Formula; Symmetry; Case; Method; Remark; Result
N dangling bond back-bonded to two Si with H added, near the interface of Si3N4 with the polar faces of GaN; -; amorphous Si3N4 on GaN(000-1) (N face), interface no. 2, 2.5 Å from the interface into the Si3N4; r2SCAN; "one site in one model; a lower structure may be missing; a form with H as a separate proton is probably lower; not checked against measurements"; H binding energy (positive if bound) relative to interstitial H 1.8 Å into amorphous Si3N4, Fermi level at the VBM of GaN -2.25 eV
vacant O site near the interface of La-doped HfO2/SiO2 on Si(001); -; 1.0 Å into the amorphous HfO2 from interface 2, the first interface of SiO2 with HfO2, total charge 0, reaction: the O vacancy + H2 → 2 H on its cations; RPBE + transition-state theory with a kT/h prefactor; "one path at one site in one model; not checked against measurements"; "lg(kf/s⁻¹), ZPE-corrected, at 125 °C 8.0; lg(kf/s⁻¹), ZPE-corrected, at 400 °C 10.2; log10 of the ZPE-corrected reverse rate constant in s⁻¹ at 125 °C 1.6; log10 of the ZPE-corrected reverse rate constant in s⁻¹ at 400 °C 6.4"
S diffusion along the Σ3 (111)[1-10] symmetric tilt grain boundary in fcc Rh; -; -; PBEsol; the same calculation in r2SCAN missed its lab check; segregation energy, E_seg, with respect to the most stable bulk site in Rh (negative for attraction) -0.10 eV
baddeleyite-type hafnia; -; Sn_Hf-Ti_Hf complex, charge +1, spin 1/2, about C1 symmetry, nucleus: Ti with 7 O at 1.89 to 2.24 Å, part of the defect, 2.06 Å from the atom with the most spin; HSE06; not checked against measurements; "CQ(⁴⁷Ti) 10.2 MHz; asymmetry of the EFG tensor 0.34"
Si(100)-(2×1) surface made up of H–Si–Si–OH dimers with all OH groups on one side of the row; -; "band of the rock of CH3 bonded to C (mixed with the skeletal bend at N bonded to two C and Hf; skeletal bend at Hf bonded to three N and O; the 3rd highest in wavenumber of 3 such; one mode per cell) at the reacting site after the step O-H* + Hf(NEtMe)4 → O-Hf(NEtMe)3* + HNEtMe, 1.2 nm² supercell"; r2SCAN+rVV10; "not checked against measurements; the product may have lower forms"; out-of-plane IR intensity per cell 0.7 km/mol
sulfur vacancy with an added fluorine atom near the interface of amorphous HfO2 deposited on monolayer WS2; -; within 1L WS2, 1.5 Å away from interface no. 1; TASK; "one site in one model; the same calculation in HSE06 missed its lab check"; trap level Et(+1/0) measured from EV of the WS2 monolayer 1.26 eV
Hf0.5Zr0.5O2:Ce (Pca2₁, Ce on 6.25% of cation sites); -; biaxially strained (+3%) (001) film, single Hf15Zr15Ce2O64 SQS, coherent polarization reversal by exchange of the polar and nonpolar spacer layers; PBEsol; not checked against measurements; "energy barrier for polarization reversal 5.4 meV per formula unit; reaction energy of polarization switching, E_final − E_initial, without dopant rearrangement -0.2 meV per formula unit; ferroelectric polarization Ps along c, half of the total reversal 2P_s 39.2 μC/cm2"
reaction Ru(tmm)(CO)3* → Ru(CH2C(CH)CH2)(CO)3* + H* on Ru(10-15) precovered with 8.9 O per nm²; -; 1.69 nm² cell, tmm: trimethylenemethane; rev-vdW-DF2; "the layer has a lower arrangement that the search missed; the layer rearranges into a higher form than its reference, and a lower one may exist; the search may have missed a lower arrangement of the layer; the barrier may be too low, as DFT didn't follow the whole path"; "C-H separation at the saddle point for the dissociating bond 1.23 Å; TS imaginary mode frequency with a frozen slab (absolute value) 498 1/cm; Q_ads^TS (Bader, net) -0.61 e; zero-point energy contribution to the forward activation barrier -0.15 eV"
amorphous Ga-Zn mixed oxide with a molar Ga-to-Zn ratio of 1:5; -; "Zn atom (bonded to 4 O; 2.64 Å from the defect) at an O vacancy (charge +2; the missing O was bonded to 4 Zn; nearest metals Zn at 2.0 Å, Zn at 2.2 Å, Zn at 2.6 Å, Zn at 2.9 Å and Zn at 3.3 Å)"; LAK on r2SCAN geometries; "such values missed their lab check; a learned potential made the glass; the sign means little, as η is near 1"; ⁶⁷Zn C_Q 11.5 MHz
amorphous In-Ga-Zn-O (In:Ga:Zn = 1:4:1); -; "O atom (bonded to 3 Ga; 1.97 Å from the defect) at interstitial H (charge +1; as a hydroxyl; nearest metals Ga at 2.5 Å, Ga at 2.6 Å, Ga at 2.6 Å, Ga at 3.1 Å and Ga at 3.2 Å)"; r2SCAN; "such values missed their lab check; a learned potential made the glass"; "C_Q (e²qQ/h) of ¹⁷O 4.87 MHz; asymmetry ηQ of the quadrupole coupling tensor 0.39"
the gas-phase oxidative addition Ru(PhEt) + PH3 → RuH(PhEt)(PH2); -; PhEt: ethylbenzene; r2SCAN-D4//ωB97X-D3(BJ) (ωB97X-V for some structures); the same calculation in ωB97M-V missed its lab check on activation energies; Δ‡H at 298 K (singlet PES, referenced to separated reactants) -140.5 kJ/mol
homogeneous gas reaction in which RuOF4 and SiH(CH3)3 swap ligands to yield RuH(O)F3 and SiF(CH3)3; -; -; PW6B95-D3(BJ)//ωB97X-D3(BJ); "not checked against measurements; a lower saddle may exist"; Δ‡H at 298 K (singlet PES, referenced to separated reactants) 11.4 kJ/mol
SiH3CH3* dissociation to CH3* + SiH3* on Mo5Si3(110)-Si; -; -; optB88-vdW//rev-vdW-DF2; "the same calculation in rev-vdW-DF2 missed its lab check; it probably has a faster way to split"; "forward activation barrier from the adsorbed reactant 1.85 eV; saddle-point energy with respect to the gaseous reactant 0.70 eV"
titanium monocarbide (TiC); Fm-3m, cubic; nitrogen trapped by the titanium vacancy, N adjacent to 5 Ti, with C of the host shifted off the regular lattice sites; PBEsol on rescaled r2SCAN geometries; "not checked against measurements; the lowest interstitial has a host atom off its site, which may take a high barrier to reach; in the undisturbed crystal it would dissolve less, bind to vacancies much more strongly and perhaps move faster; the lone vacancy reconstructs, with host C displaced off the lattice sites"; "interstitial N–vacancy binding energy without zero-point correction (positive = attractive) 2.86 eV; vacancy trap binding energy for the nitrogen interstitial (attraction positive, r2SCAN ZPVE included) 2.86 eV"
HZO (HfZrO4); P-1, triclinic; Li_Zr, ordered alloy; r2SCAN; -; "N_unpaired (q = -1) 0.0; N_unpaired (q = -2) 1; N_unpaired (q = -3) 0.0"
beta-silicon nitride; -; Pd_Si, charge -1, spin 3/2, about Cs symmetry, nucleus: N with 3 Si at 1.75 Å, 2.94 Å from the atom with the most spin; HSE06; the ground state is unsure; "principal component of A(¹⁴N) with the smallest absolute value 1.24 MHz; ¹⁴N HFC principal value Aii (second largest in magnitude) 1.33 MHz; largest-magnitude principal value of the ¹⁴N hyperfine tensor 3.62 MHz; core polarisation term of the ¹⁴N isotropic HFCC -0.64 MHz"
zinc-blende InP; F-43m; Se on P's site next to a vacancy of P, charge +1, spin 1/2, about C1 symmetry, nucleus: In with 3 P at 2.55 to 2.60 Å and 1 In at 3.14 Å, with the most spin; HSE06; "this charge is never the stable one; the isotropic part lacks core polarization"; "¹¹⁵In hyperfine A-tensor eigenvalue with the smallest absolute value 1416 MHz; indium-115 hyperfine tensor eigenvalue with the second-largest absolute value 1426 MHz; principal ¹¹⁵In hyperfine coupling constant of largest magnitude 1640 MHz"
clean Mo(110); -; band of the wag of NH2 bonded to Mo and N (one mode per cell) at the reacting site after the step N2H4 → NHNH2* + H* (N2H4 dissociates at a bond to H), 1.1 nm² supercell; rev-vdW-DF2; "not checked against measurements; the product may have lower forms"; out-of-plane IR intensity per cell 21 km/mol
RuTi; Pm-3m; C migration by the interstitial mechanism, at the highest saddle for diffusion in three dimensions, C next to 2 Ti and 2 Ru; r2SCAN; -; "shortest C-Ti interatomic distance 1.94 Å; shortest C-Ru interatomic distance 1.99 Å; distance between the C atom and the closest Ti site of the perfect lattice 1.62 Å; site-to-site distance d for the C jump 1.53 Å"
BCl3 adsorbed on bare tetragonal SrTiO3(001), SrO-ended; -; coverage 0.83 per nm², intact; r2SCAN+rVV10; the real surface's reconstruction is left out; "deformation energy of the surface 1.03 eV; E_def(adsorbate) 2.85 eV; adsorbate-slab interaction energy, excluding deformation energies -8.07 eV; nonlocal dispersion contribution to the adsorption energy -0.31 eV; adsorption-induced change in zero-point energy 0.02 eV; highest harmonic wavenumber of the adsorbate 1248 1/cm"
substitutional Mo at the Σ5(310)[001] symmetric tilt grain boundary in fcc Cu; -; boundary area 0.20 nm² per molybdenum atom, laterally clamped tension normal to the boundary at 0 K, bicrystal with 40 sites, least width 3.6 Å, boundary spacing 12 Å, clean bicrystal length as gauge length, tension counted positive; PBEsol; -; "tensile stress at 18% strain 21.8 GPa; tensile stress at 21% strain 22.9 GPa; tensile stress at 22.5% strain 23.4 GPa"
SiH2I2* → SiH2I* + I* step on Si-terminated TaSi2(10-12) at a CH3O precoverage of 7.9 nm⁻²; -; 1.53 nm² surface supercell; optB88-vdW//rev-vdW-DF2; "the same calculation in rev-vdW-DF2 missed its lab check on clean surfaces' barriers; the layer has a lower arrangement that the search missed; the surface itself rearranges; counts from the reactant's rearranged layer; the top may be too high, as its layer is in a higher form than the reactant's; the search may have missed a lower arrangement of the layer; may include a further rebuilding of the surface; the barrier may be far too high, as the top wasn't joined to the reactant; no saddle, as the path falls straight to the products; further bonds break past the saddle"; E_max(proposed path) − E(gas-phase reactant) 0.85 eV
bare (101) surface of anatase TiO2; -; O atom (bonded to C) of intact adsorbed CO, adsorbed at a surface density of 0.86 × 10¹⁴ per cm²; r2SCAN on r2SCAN+rVV10 geometries; less sure, as electrons probably drifted into a level that the hole pulls down; "QTAIM charge of O in the presence of the core hole, including the hole's charge -0.62 e; ΔN_Bader of the adsorbate (core-hole state minus ground state, overestimates charge transfer) 0.40"
gas-phase dissociative ionization e⁻ + Y(OH)(OiPr)2 → Y(OiPr)2 + OH⁺ + 2 e⁻; -; -; ωB97M-V//ωB97X-D3(BJ); not checked against measurements; 0 K thermochemical threshold energy 18.30 eV